Calculated properties

[r2SCAN] Rb4Pd3Ni3S8 in C2: shortest distance from Pd to its first shell of neighbours = 2.342 Å, longest distance from Pd to its first shell of neighbours = 2.366 Å
[PBE] TaTiPd2Si4 in Pm, No. 6: shortest distance from Pd to its first shell of neighbours = 2.466 Å, longest distance from Pd to its first shell of neighbours = 2.686 Å
[PBEsol] TiPdSi2 in P21/m, No. 11: shortest distance from Pd to its first shell of neighbours = 2.406 Å, longest distance from Pd to its first shell of neighbours = 2.763 Å
[PBEsol] Pd2GeSi in P21/m: shortest distance from Pd to its first shell of neighbours = 2.424 Å, longest distance from Pd to its first shell of neighbours = 3.028 Å
[PBEsol] PdNi3Si4 in Pm, No. 6: shortest distance from Pd to its first shell of neighbours = 2.357 Å, longest distance from Pd to its first shell of neighbours = 2.736 Å
[PBEsol] PdNiGe2 in P21/m, No. 11: shortest distance from Pd to its first shell of neighbours = 2.488 Å, longest distance from Pd to its first shell of neighbours = 2.905 Å
[PBE] PdNiSi2 in P21, No. 4: shortest distance from Pd to its first shell of neighbours = 2.437 Å, longest distance from Pd to its first shell of neighbours = 3.068 Å